DFT results

Q: What does HSE06 give for a single H atom trapped in an O vacancy in amorphous InGaZnO₄, cooled at 270 K/ps (remark: a learned potential made the glass; not checked against measurements; the RPA puts such levels lower in energy; leaves out sites that trap nothing; some of its traps are shallow in r2SCAN, and may ionise in a larger cell)?
A: The transition energy E(+1/-1), standard deviation over sites is 0.39 eV and the site-to-site variation (standard deviation) of the +1/-1 level, after any energetically favourable hop at each charge is 0.34 eV.